Calculated properties

Q: What does rev-vdW-DF2//r2SCAN+rVV10 give for MoF6 adsorbed on methyl-functionalized amorphous SiO<sub>2</sub> (model of SiOCH) with 2.8 Si-CH<sub>3</sub>/nm² and 1.4 OH/nm² (1.45 nm² surface unit cell) (remark: not checked against measurements; one patch of a glass that a learned potential made; the slab may have a lower form)?
A: The adsorption energy for molecular (undissociated) adsorption, negative if favourable is -0.40 eV.

Q: What does optB88-vdW//r2SCAN+rVV10 give for tricarbonyl(2,3-dimethylbutadiene)ruthenium adsorbed on a full inhibitor layer of bis(dimethylamino)dimethylsilane (bound by SiMe2(NMe2)2 → SiC6H17N2* + ½ H2; 1.9 per nm²) on clean Ru(0001) surface (1.57 nm² surface unit cell) (remark: not checked against measurements)?
A: The adsorption energy for molecular (undissociated) adsorption, negative if favourable is -0.69 eV.

Task: estimate the RPBE//r2SCAN+rVV10 result for tricarbonyl(1,3-cyclohexadiene)ruthenium adsorbed on clean Cu(111) surface (0.88 nm² surface unit cell) (remark: not checked against measurements; a lower, reacted state exists).
Answer: adsorption energy for molecular (undissociated) adsorption, negative if favourable 1.38 eV

Q: What does rev-vdW-DF2//r2SCAN+rVV10 give for bis(ethylcyclopentadienyl)ruthenium adsorbed on a full inhibitor layer of acetic acid (bound by AcOH + OH* → C2H3O2* + H2O; 5.4 per nm²) on amorphous Al<sub>2</sub>O<sub>3</sub> with 7.2 OH/nm² (1.11 nm² surface unit cell) (remark: not checked against measurements; crowded by its periodic images; one patch of a glass that a learned potential made; the reference layer relaxed to a lower form; the slab has a lower form)?
A: The adsorption energy for molecular (undissociated) adsorption, negative if favourable is -0.73 eV.